Simulation summary

Compound  Space group  System  Theory  Remark  Result  experiment
PbVO₂  R3̄m  uniaxial strain ∥ [11̄00]: +2%  MS-B86bl  -  N(E) within ~0.2 eV of EF 0.468 states/eV per atom; mean carrier speed at the Fermi energy 3.735 10⁵ m/s; degree of spin polarisation around EF 84.78 %; highest spin moment of any atom 1.765 μB  -
W₃Ta₂CN₄  P3m1  -  r²SCAN+D3(BJ)  -  formation energy from the elements -0.7 eV/atom  -
zinc-blende CdSe  -  uniaxial strain ∥ [110]: +3%  DFT (r2SCAN)  without LO-TO splitting  highest-frequency Γ mode without LO–TO splitting 163 cm-1  unstrained CdSe (zincblende, F-43m): zone-centre TO phonon = 169 cm⁻¹ (300 K)
Na3As-type Li₃P  -  under 12 GPa pressure  WC  -  theoretical minimum direct band gap 1.912 eV  -
Na2TlInBr4  P2/m  -3% uniaxial strain along [100]  hybrid DFT (HSE06)  -  lowest q = 0 optical phonon frequency ν_opt (minus sign if imaginary) 25.85 cm-1  -
AgFeO₄  I4̄  at the lattice parameters of RuAgO₄  DFT (PBEsol)  doubtful  average distance from the Fe site to its 4 nearest neighbors 1.637 Å  -
Ba2ScO3Cl  P4/nmm  -  DFT (r2SCAN)  without LO-TO splitting  highest-frequency Γ mode without LO–TO splitting 623 cm-1  -
Nb₂CaO₆  C2/m  -  hybrid DFT (HSE06)  -  theoretical electronic band gap 5.4 eV  -
Ti₂CSi  P6₃/mmc  +1.5% equibiaxial strain in (0001)  DFT (PBEsol)  -  lowest q = 0 optical phonon frequency ν_opt (minus sign if imaginary) 120.8 cm-1  -
WMo₂Mn₆  Fmmm  -  DFT (r2SCAN)  doubtful  D_calc 9.064 g/cm3; mean nearest-neighbour (NN) spacing 2.627 Å; cell parameter a 4.491 Å; unit-cell parameter b 8.546 Å; cell parameter along the c axis 13.47 Å; mean bond length at the Mo site for 14-fold coordination 2.825 Å  -
L12 Ni₃Ti  -  -  SevenNet-0 (machine-learned potential)  -  arithmetic mean of the Voigt and Reuss shear moduli 59.23 GPa; Young's modulus (Voigt–Reuss–Hill average) 161.9 GPa; elastic stiffness coefficient c11 263.6 GPa; elastic stiffness coefficient c12 171.4 GPa; elastic stiffness coefficient c44 70.04 GPa; isotropic Poisson ratio (VRH) 0.366  -
In₂Ga₃AsBi₄  R3m  at the lattice parameters of In₂Al₃AsBi₄  DFT (PBEsol)  -  theoretical electronic band gap 0.0 eV  -
Mo₇Nb  Cmmm  -  DFT (LDA)  -  N(E) within ~0.2 eV of EF 0.596 states/eV per atom  -
ScHfIrAg  F-43m  on the lattice of ScHfIrRh  BLYP+SOC  -  N(E) within ~0.2 eV of EF 0.772 states/eV per atom; mean carrier speed at the Fermi energy 3.463 10⁵ m/s  -
ilmenite CdSnO3  R-3  +1.2% biaxial strain in the (10-10) plane  PET-MAD-S 1.6 (machine-learned potential)  -  cell volume per atom 13 A^3/atom  -
Al₂Sc₂YN₅  Cm  -  DFT (r2SCAN)  -  formation energy from the elements -1.7 eV/atom  -